Calculated properties

[r²SCAN] a-InGaZnO (In:Ga:Zn = 1:1:4), 12 Ga atoms, defect-free, quenched sample 3 (remark: not checked against measurements; a learned potential made the glass): mean initial-state Ga 1s binding-energy shift (of the 10 bonded to 4 O, relative to the mean of all) = 0.04 eV
[r²SCAN] a-InGaZnO (In:Ga:Zn = 2:3:1), 36 Ga atoms, defect-free, quenched sample 2 (remark: not checked against measurements; a learned potential made the glass): mean initial-state Ga 1s binding-energy shift (of the 23 bonded to 4 O, relative to the mean of all) = 0.04 eV, mean initial-state Ga 1s binding-energy shift (of the 12 bonded to 5 O, relative to the mean of all) = -0.06 eV
[r²SCAN] a-InGaZnO (In:Ga:Zn = 4:2:3), 16 Ga atoms, defect-free, quenched sample 6 (remark: not checked against measurements; a learned potential made the glass): mean initial-state Ga 1s binding-energy shift (of the 10 bonded to 4 O, relative to the mean of all) = 0.04 eV, mean initial-state Ga 1s binding-energy shift (of the 6 bonded to 5 O, relative to the mean of all) = -0.07 eV
[r²SCAN] a-InGaZnO (In:Ga:Zn = 1:3:2), 36 Ga atoms, defect-free, quenched sample 3 (remark: not checked against measurements; a learned potential made the glass): mean initial-state Ga 1s binding-energy shift (of the 22 bonded to 4 O, relative to the mean of all) = 0.03 eV, mean initial-state Ga 1s binding-energy shift (of the 14 bonded to 5 O, relative to the mean of all) = -0.05 eV